Simulation summary

formula & symmetry & case & theory & remark & result \\
\hline
MgAc$_{2}$O$_{4}$(100) & I4/mmm & film 9.8 angstroms in thickness & hybrid DFT (HSE06) & - & calculated minimum direct band gap 3.103 eV \\
MgCd$_{2}$ZnO$_{4}$ & C2/m & Hg$_{\mathrm{Cd}}$ defect, sublattice concentration 1/8 & DFT (PBEsol) & - & substitution energy E$_{sub}$ 1.84 eV \\
V$_{15}$Rh & Pm$\bar{3}$m & - & hybrid DFT (HSE06) & - & density of electronic states g(E) within roughly 0.4 eV on either side of the Fermi level 1.105 states/eV per atom \\
Zr$_{3}$NbSi$_{4}$C$_{8}$ & Pm & Zr$_{\mathrm{Si}}$ (q = 0) defect (site 4 of 4), 32-atom supercell, referenced to the pure elements & SevenNet-0 (machine-learned potential) & - & energy of formation 0.19 eV \\
Na$_{2}$PtTe$_{2}$ & Cmc2$_{1}$ & - & DD-PBE0 & - & calculated largest gap near E$_{F}$ 1.367 eV; calculated ε(lowest unoccupied) − ε(highest occupied) 1.367 eV \\
Co$_{4}$Pd(10$\bar{1}$1) & R$\bar{3}$m & film 8.8 angstroms in thickness & hybrid DFT (HSE06) & doubtful: the cells may be in different spin or electronic states, so their differences needn't come from the stated change & density of electronic states g(E) within roughly 0.2 eV on either side of the Fermi level 0.274 states/eV per atom; spin polarisation in the vicinity of the Fermi level -23.69 %; largest atomic spin magnetic moment 2.374 μB \\
HfTiN2 & P63/mmc & (11-20) surface, 7.7 Å film & rev-vdW-DF2 & doubtful: it includes the strain energy of another functional's geometry & specific surface energy 2.99 J m-2 \\
MnZn$_{2}$N$_{3}$(100) & Cmc2$_{1}$ & film 9.4 angstroms in thickness & WC & not the ground state; doubtful: it includes the strain energy of another functional's geometry & specific surface energy 1.28 J m-2 \\
CaCuPtGe$_{2}$(100) & I$\bar{4}$m2 & film 6.3 angstroms in thickness & hybrid DFT (HSE06) & doubtful & density of electronic states g(E) within roughly 0.2 eV on either side of the Fermi level 0.472 states/eV per atom \\
ordered In$_{0.5}$Ga$_{0.5}$Te & - & nanosheet & HISS & doubtful & VBM depth below vacuum 5.98 eV \\
Hf2SnS4Se2 & P-3m1 & P substituting for Se, 1 in 8 & r2SCAN+D3(BJ) & - & substitution energy E$_{sub}$ 1.85 eV \\
Fe$_{4}$Co$_{3}$PtNi$_{2}$(010) & Amm2 & film 7.2 angstroms in thickness & DFT (PBEsol) & - & mean nearest-neighbour distance 2.436 angstrom; slab thickness between the outermost nuclei 5.620 angstrom; minimum interatomic distance 2.387 angstrom \\
Ag$_{5}$In & R32 & Mg$_{\mathrm{In}}$ defect, sublattice concentration 1/4 & DFT (r2SCAN) & doubtful & density of electronic states g(E) within roughly 0.4 eV on either side of the Fermi level 0.247 states/eV per atom \\
Mn2Pt6Ni & Fmmm & (001) surface, 17.4 Å film & hybrid DFT (HSE06) & not the ground state; doubtful: it includes the strain energy of another functional's geometry & specific surface energy 1.87 J m-2 \\
YCuOSe & P4/nmm & Zn$_{\mathrm{Cu}}$ defect, sublattice concentration 1/8 & r2SCAN+D3(BJ)-ATM & - & substitution energy E$_{sub}$ 1.37 eV \\
Pb$_{3}$SrO$_{4}$ & Cmmm & - & MACE-MPA-0 (machine-learned potential) & - & bulk modulus 89 GPa \\
ilmenite-type ZnSiO3 & R-3 & Ni substituting for Si, 1 in 14 & DFT (r2SCAN) & - & calculated largest gap near E$_{F}$ 2.478 eV; calculated ε(lowest unoccupied) − ε(highest occupied) 2.129 eV \\
Mn$_{5}$Co$_{3}$ & Cmmm & Mn$_{\mathrm{Co}}$ (q = 0) defect (next to 2 Co and 10 Mn), 32-atom supercell & DFT (PBEsol) & doubtful & mean outward displacement of first-shell atoms from the defect site 0.006 angstrom; maximum host-atom displacement 0.033 angstrom \\
Ba$_{2}$SrCl$_{6}$ & Immm & - & optB86b-vdW & doubtful: it includes the strain energy of another functional's geometry & formation energy -2.79 eV per atom \\
Na$_{2}$CdSiSe$_{4}$(100) & I$\bar{4}$ & film 16.7 angstroms in thickness & HSEsol & - & calculated band-gap energy 2.80 eV \\
CaZr2TeO8 & Cmmm & Y substituting for Ca, 1 in 4 & GAM & - & calculated largest gap near E$_{F}$ 1.797 eV; calculated ε(lowest unoccupied) − ε(highest occupied) 0.000 eV \\
Co2Pd3 & R-3m & neutral Co vacancy, 35-atom cell & PBEsol+DMFT & - & maximum PM-phase persistent d-shell moment 1.812 μB; instantaneous d-shell moment (maximum over sites) 1.975 μB \\
LaSF (lanthanum fluorosulfide) & P$\bar{6}$m2 & Se$_{\mathrm{F}}$ defect, sublattice concentration 1/18 & DFT (r2SCAN) & - & cell spin magnetic moment 1 μB; largest atomic spin magnetic moment 0.338 μB \\
CrTi$_{3}$TaC$_{5}$ & R3m & Mn$_{\mathrm{Cr}}$ defect, sublattice concentration 1/4 & DFT (r2SCAN) & - & largest atomic spin magnetic moment 2.658 μB \\
SrCaTe4 & P4/nbm & (100) surface, 13.7 Å film & DFT (r2SCAN) & - & VBM depth below vacuum 4.87 eV \\
ScZr$_{4}$Cu(110) & P4/mmm & film 4.5 angstroms in thickness & vdW-DF-cx & - & density of electronic states g(E) within roughly 0.2 eV on either side of the Fermi level 1.432 states/eV per atom \\
ordered TaW$_{0.2}$Mo$_{0.8}$(110) & P4/mmm & film 9.0 angstroms in thickness & r2SCAN+D3(BJ) & doubtful & density of electronic states g(E) within roughly 0.2 eV on either side of the Fermi level 0.678 states/eV per atom \\
Ga2GeO5 & Pnnm & Sn substituting for Ga (6-fold site), 1 in 8 & DFT (r2SCAN) & - & substitution energy E$_{sub}$ 2.55 eV \\
h-ScRuSi(10$\bar{1}$0) & - & film 11.9 angstroms in thickness & DFT (PBEsol) & - & density of electronic states g(E) within roughly 0.2 eV on either side of the Fermi level 0.522 states/eV per atom \\
CrPt$_{6}$Sb & P4/mmm & V$_{\mathrm{Pt}}$ (q = 0) defect (next to 8 Pt and 4 Sb), 32-atom supercell & HISS & - & density of electronic states g(E) within roughly 0.4 eV on either side of the Fermi level 0.301 states/eV per atom; spin polarisation in the vicinity of the Fermi level -18.49 %; cell spin magnetic moment 20.17 μB; largest atomic spin magnetic moment 3.536 μB \\
V$_{2}$MoAu(110) & P4/mmm & film 4.4 angstroms in thickness & HISS & - & density of electronic states g(E) within roughly 0.2 eV on either side of the Fermi level 0.618 states/eV per atom \\
Pd2GeO6 & - & N substituting for O (next to 2 Ge and 1 Pd) in a sheet, 1 in 30 & hybrid DFT (HSE06) & - & substitution energy E$_{sub}$ 4.03 eV \\